DFT results

bond cleavage in NH3* yielding NH2* and H* on the (0001) facet of Ru after preadsorption of 1.3 C5H4Et per nm², 1.59 nm² surface supercell
functional: rev-vdW-DF2
remark: not checked against measurements
reaction energy with each species adsorbed separately: -0.21 eV